rhombohedral Ti3ScMg2S8 (space group R-3m), Se_S center (next to 1 Mg and 3 Ti), 1 in every 16 substituted by SevenNet-l3i5 (machine-learned potential) -> substitutional energy 0.4 eV
rhombohedral FeLa2LiO6 (space group R-3), Bi_Li center, 1 in every 4 substituted by r2SCAN (remark: not the ground state; doubtful) -> substitutional energy 3.4 eV
hexagonal dinickel silicide (space group P-62m), In_Si center (11-fold site), 1 in every 9 substituted by PBEsol -> substitutional energy 2.1 eV
Mg2Pb3S5 (space group C2/m), Na substituting for Mg, 1 in 6 by LDA (remark: doubtful: it includes the strain energy of another functional's geometry) -> substitutional energy 0.9 eV
rhombohedral AlB3P4 (space group R3m), S_P center (site 3 of 4), 1 in every 16 substituted by mBEEF (remark: doubtful: it includes the strain energy of another functional's geometry) -> substitutional energy -0.2 eV
M'-yttrium tantalate, Ir_Y center, 1 in every 4 substituted by HSE06 -> substitutional energy 9.4 eV
trigonal Ga2Rh2Ge (space group P-3m1), Si_Ga center, 1 in every 12 substituted by r²SCAN+SOC (remark: doubtful: it includes the strain energy of another functional's geometry) -> substitutional energy 0.0 eV
tetragonal La2SrS2F4 (space group I4/mmm), Te_S center, 1 in every 8 substituted by HSE06 -> substitutional energy 1.9 eV